First-principles data

DD-PBE0 on HSE06 geometries predicts that a complex of a substitutional Hf impurity at the Al site and a substitutional Si impurity at the Al site (HfAl–SiAl) in theta-Al2O3 (charge -1, spin 1/2, on the Al site with 4 O at a mean 1.77 Å and the Al site with 6 O at a mean 1.93 Å, about Cs symmetry, nucleus: Al with 6 O at 1.82 to 2.03 Å, 4.59 Å from the atom with the most spin) has a ²⁷Al CQ of -5.79 MHz and a ∫(ρ↑ − ρ↓) dV over the atom's Voronoi cell of 0.009 electrons. PBEsol on HSE06 geometries gives Ga on Al's site next to a vacancy of Al in wurtzite AlN in P63mc (charge 0, spin 3/2, about Cs symmetry, nucleus: Al with 4 N at 1.87 to 1.89 Å, 1.88 Å from the atom with the most spin, mean of 2 alike) a ²⁷Al CQ of 2.75 MHz and a ∫(ρ↑ − ρ↓) dV over the atom's Voronoi cell of 0.005 electrons.